DFT results

A neutral Zr vacancy in CsCuZrSe3 in Cmcm (36-atom cell) was studied in DFT (r2SCAN), where its average displacement of first-nearest-neighbor atoms away from the defect site equals 0.104 Å and its maximum atomic displacement in the host lattice equals 0.199 Å.
Within DFT (r2SCAN), a neutral Rh-on-Ge antisite in La2Rh3Ge in R-3m (24-atom cell) is found to have an average displacement of first-nearest-neighbor atoms away from the defect site of 0.070 Å and a maximum atomic displacement in the host lattice of 0.122 Å.
A neutral tellurium vacancy (site 2 of 4) in Mg3Zn5Se4Te4 in Pm, No. 6 (simulation box of 32 atoms) was studied in hybrid DFT (HSE06), where its average displacement of first-nearest-neighbor atoms away from the defect site equals -0.205 Å and its maximum atomic displacement in the host lattice equals 0.994 Å.
A neutral silicon vacancy (site 11 of 11) in GeSi11C2 in Cm, No. 8 (simulation box of 28 atoms) was studied in DFT (r2SCAN), where its average displacement of first-nearest-neighbor atoms away from the defect site equals 0.096 Å and its maximum atomic displacement in the host lattice equals 0.588 Å.